DFT-r2SCAN run on cubic Na3AsS4 (sodium thioarsenate) (I-43m) finished: As–S nearest-neighbor distance = 2.18 angstrom, Na–S nearest-neighbor distance = 2.88 angstrom
DFT-r2SCAN run on monoclinic La2Pt2Zn3 (C2/m) finished: C_abs/V of a small sphere in water (400–700 nm) = 19 μm²/μm³, C_abs/V of a small sphere in water (700–1350 nm) = 5.3 μm²/μm³
DFT-r2SCAN run on orthorhombic CrFe5Rh6 (Immm) finished: chromium electric field gradient (V_zz) = -0.89 ×10²¹ V/m², chromium electric field gradient (EFG) asymmetry parameter = 0.52, size of the Cr NMR quadrupolar coupling C_Q = 3.23 MHz, maximum chromium nuclear quadrupole resonance (NQR) frequency = 1.68 MHz
DFT-r2SCAN run on monoclinic Al3Ca2Cu2 (C2/m) finished: elastic stiffness C46 = 1.4 GPa